LaAgO2 (R-3m), neutral oxygen self-interstitial, simulation box of 28 atoms by PBE → total spin magnetic moment of the cell 2 μ_B, highest spin magnetic moment among all atomic sites 0.645 μ_B
ordered Sc0.875In0.125N (C2/m), yttrium substitutional on scandium (site 4 of 4), substitution level 1/21 by PBE → unit-cell edge length a 10.65 Å, b 3.225 Å, c-axis length 11.17 Å, average nearest-neighbor distance at the 6-coordinate dopant site 2.337 Å, change in cell volume per atom 1.247 %
MnFeNi (Pmmm), (110) surface, 6.0 Å film by MEAM (force field) → surface energy σ 1.71 J/m^2
AuCu3 (P-6m2), platinum substitutional on gold, with 25% platinum by SCAN (remark: doubtful) → average DOS within approximately ±0.4 eV of the Fermi level 0.318 states/eV per atom
ordered PdGe0.5Si0.5(001) surface (P21/m), t_film = 12.6 Å by LDA → average DOS within approximately ±0.2 eV of the Fermi level 0.430 states/eV per atom
CuInO2(11-20) surface (P3m1), t_film = 5.1 Å by r2SCAN+SOC (remark: doubtful: it includes the strain energy of another functional's geometry) → surface energy σ 0.81 J/m^2
half-Heusler GdPtBi, neutral interstitial oxygen atom, supercell size: 24 atoms, reference: pure elements by PBE → E_f -1.74 eV
ordered In0.2Ga0.8P0.2As0.8 (Cm), zinc substitutional on gallium (site 2 of 4), with 8.33% zinc by PBE → unit-cell edge length a 13.55 Å, b 4.066 Å, c-axis length 10.01 Å, average nearest-neighbor distance at the 4-coordinate dopant site 2.447 Å, change in cell volume per atom -0.403 %
LiAgBi2I8 (C2/m) by PET-MAD-S 1.6+D3(BJ) (machine-learned potential) → Voigt–Reuss–Hill shear modulus 7.57 GPa, E_Hill 19.39 GPa, frequency of the highest optical mode at Γ in the computed cell 208.4 cm^-1, Poisson's ratio (Voigt–Reuss–Hill average) 0.280, longitudinal sound velocity v_l (polycrystalline) 2.078 km s⁻¹, transverse wave speed c_T in a polycrystalline solid 1.148 km s⁻¹
Ti3NbN4 (I4/mmm) by PET-OMat-S (machine-learned potential) → B_0 276 GPa
MgAg3(100) surface (I4/mmm), t_film = 8.2 Å by PBEsol (remark: doubtful) → average DOS within approximately ±0.2 eV of the Fermi level 0.321 states/eV per atom
HfSnSi2O8 (Cmm2), chlorine substitutional on oxygen (site 4 of 4), substitution level 1/16 by PBE (remark: doubtful) → total spin magnetic moment of the cell 0.250 μ_B, highest spin magnetic moment among all atomic sites 0.096 μ_B
ordered In0.5Al0.5Sb(11-20) surface (R3m), t_film = 9.0 Å by PBE → ionisation energy 4.74 eV
ordered In0.2Ga0.4Al0.4As (Cm) by HSE06 → calculated largest eigenvalue gap in the neighborhood of the Fermi level 1.087 eV, calculated E_gap (HOMO-LUMO) 1.087 eV
wurtzite MgO (P63mc), neutral Mg interstitial, 36-atom cell, Mg-rich by SevenNet-0 (machine-learned potential) → E_f 2.73 eV
Pb3SiGe2C6 (P31m) by PBE → formation energy per atom 0.97 eV per atom
ScGe2SbTe5 (P3m1), neutral tellurium-site vacancy (next to 3 Sc), supercell size: 36 atoms, reference: pure elements by PET-OMat-S (machine-learned potential) (remark: doubtful: it includes the strain energy of another functional's geometry) → E_f 2.32 eV
ordered Sn0.5Si2.5N4 (R-3m), neutral nitrogen-site vacancy (next to 4 Si), supercell size: 28 atoms, reference: pure elements by MACE-MPA-0 (machine-learned potential) → E_f 4.67 eV
ZrPtSi2 (Pmn21) by r2SCAN → average DOS within approximately ±0.4 eV of the Fermi level 0.310 states/eV per atom
ordered CdS0.5Se0.5(11-20) surface (P3m1), t_film = 6.3 Å by HSE06@PBE → ionisation energy 6.53 eV
ordered In0.5Al0.5As0.75Sb0.25 (Pm) by PBEsol → B_0 58 GPa
Y4CaCdSe8 (F-43m) by LDA → average electron effective mass 0.26 mₑ
GeSiCSn(11-20) surface (R3m), t_film = 3.7 Å by PBEsol → avg. NN distance r_NN 2.008 Å, slab thickness between the outermost nuclei 2.913 Å, minimum interatomic distance 1.793 Å
ordered Al0.5In0.5GaO3 (Cm) by LDA → average volume per atom 10.7 Å3/atom